DFT results

Q: What does r²SCAN give for Ti4CrC5 in R-3m, #166?
A: The Ti 3d projected DOS at the Fermi level (states/eV per Ti atom) is 0.23, the Cr 3d projected DOS at the Fermi level (states/eV per Cr atom) is 0.82 and the C 2p projected DOS at the Fermi level (states/eV per C atom) is 0.19.

Q: What does r²SCAN give for Sc2CoGa8 in P4/mmm, #123?
A: The Sc 3d projected DOS at the Fermi level (states/eV per Sc atom) is 0.46, the Co 3d projected DOS at the Fermi level (states/eV per Co atom) is 0.64, the Ga 4s projected DOS at the Fermi level (states/eV per Ga atom) is 0.048 and the Ga 4p projected DOS at the Fermi level (states/eV per Ga atom) is 0.19.

Task: estimate the r²SCAN result for Sc3Pd12Ga in P4/mmm, #123.
Answer: Sc 3d projected DOS at the Fermi level (states/eV per Sc atom) 0.41, Pd 4d projected DOS at the Fermi level (states/eV per Pd atom) 0.58, Ga 4s projected DOS at the Fermi level (states/eV per Ga atom) 0.15 and Ga 4p projected DOS at the Fermi level (states/eV per Ga atom) 0.21

Task: estimate the r²SCAN result for CrPd5S in P4/mmm, #123.
Answer: Cr 3d projected DOS at the Fermi level (states/eV per Cr atom) 1.87, Pd 4d projected DOS at the Fermi level (states/eV per Pd atom) 0.54 and S 3p projected DOS at the Fermi level (states/eV per S atom) 0.60

Task: estimate the r²SCAN result for Hf5O2N5 in Cm, #8.
Answer: Hf 5d projected DOS at the Fermi level (states/eV per Hf atom) 0.15, O 2p projected DOS at the Fermi level (states/eV per O atom) 0.019 and N 2p projected DOS at the Fermi level (states/eV per N atom) 0.034

Q: What does r²SCAN give for BaRh in Pnma?
A: The Ba 5d projected DOS at the Fermi level (states/eV per Ba atom) is 0.15 and the Rh 4d projected DOS at the Fermi level (states/eV per Rh atom) is 0.63.

Task: estimate the r²SCAN result for Au3GaBi2 in Imm2, #44.
Answer: Au 5d projected DOS at the Fermi level (states/eV per Au atom) 0.094, Ga 4s projected DOS at the Fermi level (states/eV per Ga atom) 0.14, Ga 4p projected DOS at the Fermi level (states/eV per Ga atom) 0.35, Bi 6s projected DOS at the Fermi level (states/eV per Bi atom) 0.028 and Bi 6p projected DOS at the Fermi level (states/eV per Bi atom) 0.54

Q: What does r²SCAN+rVV10 give for Ag2Te3 in Immm, #71?
A: The Ag 4d projected DOS at the Fermi level (states/eV per Ag atom) is 0.037, the Te 5s projected DOS at the Fermi level (states/eV per Te atom) is 0.025 and the Te 5p projected DOS at the Fermi level (states/eV per Te atom) is 0.35.

Task: estimate the r²SCAN result for Ca2LaAg2 in P4/mbm, #127.
Answer: Ca 3d projected DOS at the Fermi level (states/eV per Ca atom) 0.34, La 5d projected DOS at the Fermi level (states/eV per La atom) 1.41, La 4f projected DOS at the Fermi level (states/eV per La atom) 0.097 and Ag 4d projected DOS at the Fermi level (states/eV per Ag atom) 0.027

Q: What does r²SCAN give for Ba2Pd3Sn4Ge in P-4m2, #115?
A: The Ba 5d projected DOS at the Fermi level (states/eV per Ba atom) is 0.48, the Pd 4d projected DOS at the Fermi level (states/eV per Pd atom) is 0.23, the Sn 5s projected DOS at the Fermi level (states/eV per Sn atom) is 0.054, the Sn 5p projected DOS at the Fermi level (states/eV per Sn atom) is 0.48, the Ge 4s projected DOS at the Fermi level (states/eV per Ge atom) is 0.073 and the Ge 4p projected DOS at the Fermi level (states/eV per Ge atom) is 0.27.

Q: What does r²SCAN+U give for Mn3O2F4 in P21/c, #14?
A: The Mn 3d projected DOS at the Fermi level (states/eV per Mn atom) is 0.080, the O 2p projected DOS at the Fermi level (states/eV per O atom) is 0.060 and the F 2p projected DOS at the Fermi level (states/eV per F atom) is 0.012.

Q: What does r²SCAN give for Mg5Rh2Pd in Pbam, #55?
A: The Rh 4d projected DOS at the Fermi level (states/eV per Rh atom) is 0.69 and the Pd 4d projected DOS at the Fermi level (states/eV per Pd atom) is 0.16.

Task: estimate the r²SCAN result for Pd3Ag13 in Amm2.
Answer: Pd 4d projected DOS at the Fermi level (states/eV per Pd atom) 0.24 and Ag 4d projected DOS at the Fermi level (states/eV per Ag atom) 0.043

Q: What does r²SCAN give for Ta4Nb5Rh in P4/mmm?
A: The Ta 5d projected DOS at the Fermi level (states/eV per Ta atom) is 0.96, the Nb 4d projected DOS at the Fermi level (states/eV per Nb atom) is 1.00 and the Rh 4d projected DOS at the Fermi level (states/eV per Rh atom) is 0.51.

Q: What does r²SCAN+U give for FePd2F8 in C2/m, #12?
A: The Fe 3d projected DOS at the Fermi level (states/eV per Fe atom) is 0.014, the Pd 4d projected DOS at the Fermi level (states/eV per Pd atom) is 0.42 and the F 2p projected DOS at the Fermi level (states/eV per F atom) is 0.034.

Q: What does r²SCAN give for Li2AgSn in F-43m?
A: The Ag 4d projected DOS at the Fermi level (states/eV per Ag atom) is 0.071, the Sn 5s projected DOS at the Fermi level (states/eV per Sn atom) is 0.030 and the Sn 5p projected DOS at the Fermi level (states/eV per Sn atom) is 0.75.

Task: estimate the r²SCAN+U result for Pu2ClF6 in Immm, #71.
Answer: Pu 6d projected DOS at the Fermi level (states/eV per Pu atom) 0.014, Pu 5f projected DOS at the Fermi level (states/eV per Pu atom) 2.75, Cl 3p projected DOS at the Fermi level (states/eV per Cl atom) 0.15 and F 2p projected DOS at the Fermi level (states/eV per F atom) 0.039

Task: estimate the r²SCAN result for Zr2Ni in C2/m, #12.
Answer: Zr 4d projected DOS at the Fermi level (states/eV per Zr atom) 0.96 and Ni 3d projected DOS at the Fermi level (states/eV per Ni atom) 0.39

Task: estimate the r²SCAN result for BaSr2Mg2In2 in R-3m.
Answer: Ba 5d projected DOS at the Fermi level (states/eV per Ba atom) 0.31, Sr 4d projected DOS at the Fermi level (states/eV per Sr atom) 0.45, In 5s projected DOS at the Fermi level (states/eV per In atom) 0.008 and In 5p projected DOS at the Fermi level (states/eV per In atom) 0.34

Task: estimate the r²SCAN result for VRuIrZn in F-43m, #216.
Answer: V 3d projected DOS at the Fermi level (states/eV per V atom) 0.35, Ru 4d projected DOS at the Fermi level (states/eV per Ru atom) 0.091, Ir 5d projected DOS at the Fermi level (states/eV per Ir atom) 0.071 and Zn 3d projected DOS at the Fermi level (states/eV per Zn atom) 0.008

Task: estimate the r²SCAN result for Y2Zn3Ge in Fmmm, #69.
Answer: Y 4d projected DOS at the Fermi level (states/eV per Y atom) 1.26, Zn 3d projected DOS at the Fermi level (states/eV per Zn atom) 0.017, Ge 4s projected DOS at the Fermi level (states/eV per Ge atom) 0.009 and Ge 4p projected DOS at the Fermi level (states/eV per Ge atom) 0.14

Task: estimate the r²SCAN result for Pd8ZnBi2 in C2/m, #12.
Answer: Pd 4d projected DOS at the Fermi level (states/eV per Pd atom) 0.32, Zn 3d projected DOS at the Fermi level (states/eV per Zn atom) 0.008, Bi 6s projected DOS at the Fermi level (states/eV per Bi atom) 0.065 and Bi 6p projected DOS at the Fermi level (states/eV per Bi atom) 0.47

Task: estimate the r²SCAN+rVV10 result for GeS in Amm2.
Answer: Ge 4s projected DOS at the Fermi level (states/eV per Ge atom) 0.016, Ge 4p projected DOS at the Fermi level (states/eV per Ge atom) 0.049 and S 3p projected DOS at the Fermi level (states/eV per S atom) 0.029

Q: What does r²SCAN give for La2Au4Ge3Bi in P-4m2, #115?
A: The La 5d projected DOS at the Fermi level (states/eV per La atom) is 0.48, the La 4f projected DOS at the Fermi level (states/eV per La atom) is 0.10, the Au 5d projected DOS at the Fermi level (states/eV per Au atom) is 0.091, the Ge 4s projected DOS at the Fermi level (states/eV per Ge atom) is 0.040, the Ge 4p projected DOS at the Fermi level (states/eV per Ge atom) is 0.37 and the Bi 6s projected DOS at the Fermi level (states/eV per Bi atom) is 0.044.

Q: What does r²SCAN give for TiTa2Te4 in C2/m, #12?
A: The Ti 3d projected DOS at the Fermi level (states/eV per Ti atom) is 0.60, the Ta 5d projected DOS at the Fermi level (states/eV per Ta atom) is 0.68, the Te 5s projected DOS at the Fermi level (states/eV per Te atom) is 0.005 and the Te 5p projected DOS at the Fermi level (states/eV per Te atom) is 0.14.

Task: estimate the r²SCAN result for Sr3Ni4Ir2 in C2/m, #12.
Answer: Sr 4d projected DOS at the Fermi level (states/eV per Sr atom) 0.14, Ni 3d projected DOS at the Fermi level (states/eV per Ni atom) 0.66 and Ir 5d projected DOS at the Fermi level (states/eV per Ir atom) 0.80

Q: What does r²SCAN+rVV10 give for Rb3U3VS8 in R-3m?
A: The U 6d projected DOS at the Fermi level (states/eV per U atom) is 0.18, the U 5f projected DOS at the Fermi level (states/eV per U atom) is 0.80, the V 3d projected DOS at the Fermi level (states/eV per V atom) is 0.16 and the S 3p projected DOS at the Fermi level (states/eV per S atom) is 0.045.

Q: What does r²SCAN give for Sr2Mg4InSn3 in P-4m2, #115?
A: The Sr 4d projected DOS at the Fermi level (states/eV per Sr atom) is 0.18, the In 5s projected DOS at the Fermi level (states/eV per In atom) is 0.099, the In 5p projected DOS at the Fermi level (states/eV per In atom) is 0.35, the Sn 5s projected DOS at the Fermi level (states/eV per Sn atom) is 0.018 and the Sn 5p projected DOS at the Fermi level (states/eV per Sn atom) is 0.38.

Task: estimate the r²SCAN result for LiEuCo4P4 in P4/mmm, #123.
Answer: Eu 5d projected DOS at the Fermi level (states/eV per Eu atom) 0.47, Eu 4f projected DOS at the Fermi level (states/eV per Eu atom) 0.66, Co 3d projected DOS at the Fermi level (states/eV per Co atom) 0.77 and P 3p projected DOS at the Fermi level (states/eV per P atom) 0.28

Task: estimate the r²SCAN result for Sc4TiPd5 in P4/mmm, #123.
Answer: Sc 3d projected DOS at the Fermi level (states/eV per Sc atom) 0.71, Ti 3d projected DOS at the Fermi level (states/eV per Ti atom) 1.82 and Pd 4d projected DOS at the Fermi level (states/eV per Pd atom) 0.23

Q: What does r²SCAN give for YbMgAu in Pnma, #62?
A: The Yb 5d projected DOS at the Fermi level (states/eV per Yb atom) is 0.65, the Yb 4f projected DOS at the Fermi level (states/eV per Yb atom) is 0.91 and the Au 5d projected DOS at the Fermi level (states/eV per Au atom) is 0.049.

Task: estimate the r²SCAN result for YFe2Co2 in I4/mmm, #139.
Answer: Y 4d projected DOS at the Fermi level (states/eV per Y atom) 0.64, Fe 3d projected DOS at the Fermi level (states/eV per Fe atom) 0.39 and Co 3d projected DOS at the Fermi level (states/eV per Co atom) 0.30